Computed values

crystal, symmetry, case, method, remark, result
15R-SiC, -, "vanadium dopant on a Si site (site 5 of 5), 1 in every 35 substituted", BEEF-vdW, -, net magnetic moment of the simulation cell (spin only) 1.001 μB; maximum local spin moment 0.924 μB
GeS2, No. 122, "Nb dopant on a Ge site, 1 in every 10 substituted", r2SCAN meta-GGA, -, unit-cell parameter a 5.693 Å; lattice constant c 9.171 Å; average distance from the impurity site to the 4 nearest atoms 2.324 Å; change in cell volume per atom 2.228 %
Y2Pt3ZnGa4, P-4m2, "neutral Y vacancy, 30-atom cell", r2SCAN meta-GGA, -, mean outward NN displacement Δr around the defect -0.010 Å; maximum host-atom displacement Δr_max 0.120 Å
Sr3Mg2Zn7, No. 12, -, PET-OMAD-S (machine-learned potential), -, volume 21.1 Å^3/atom
MgPtCuIn, F-43m, "(110) surface, 11.2 Å film", HSEsol, -, calculated energy gap 0.00 eV
ZrTa2NbN4, No. 187, "(11-20) surface, thickness t = 4.5 Å", DFT (PBEsol), -, D(E) averaged from about 0.2 eV below to about 0.2 eV above EF 0.769 states/eV per atom
Y2BiO2, No. 139, "In dopant on a Bi site, 11.1% In substitution", HISS, doubtful, D(E) averaged from about 0.4 eV below to about 0.4 eV above EF 0.115 states/eV per atom
Mg2CdZnO4, No. 65, -, B3PW91, doubtful: it includes the strain energy of another functional's geometry, mixing enthalpy with respect to Cmmm Cd3ZnO4 and Cmmm Mg3ZnO4 66.54 meV per atom